Computed values

RuIr₂Zn₆Pd₃ [Cmmm, orthorhombic] was studied in r²SCAN, where its average distance from Ru to its 8 nearest neighbors equals 2.590 Å.